PBE+D3(BJ) predicts that W₂Mo₂Se₇Te [P3m1] has a min. optical phonon freq. at Γ (imag. as negative) of 18.87 1/cm.
MACE-MPA-0 (machine-learned potential) predicts that ZnHgSSe [R3m] has a min. optical phonon freq. at Γ (imag. as negative) of 36.29 1/cm.
PBEsol gives Cs₃AgO [P6₃/mmc] (-3% isotropic strain within the (101̄0) plane) a min. optical phonon freq. at Γ (imag. as negative) of 20.33 1/cm, a ⟨ε_∞⟩ of 5.727 and a long-wavelength index of refraction (isotropic average) of 2.393.
EAM (force field) predicts that AgCu₂Ni [F4̄3m] has a min. optical phonon freq. at Γ (imag. as negative) of 158.6 1/cm.
PET-OMat-S (machine-learned potential) gives MnFePtNi [P4mm] a min. optical phonon freq. at Γ (imag. as negative) of 100.7 1/cm.
LDA gives lithium gallium oxide (LiGaO₂) [P4/mmm] (+1.6% [001] uniaxial strain) a min. optical phonon freq. at Γ (imag. as negative) of 171.9 1/cm.
PBEsol predicts that ScAu2 [I4/mmm] has a min. optical phonon freq. at Γ (imag. as negative) of 98.87 1/cm.
PBEsol predicts that cubic argentous oxide (+1.6% isotropic strain within the (110) plane) has a min. optical phonon freq. at Γ (imag. as negative) of 40.76 1/cm.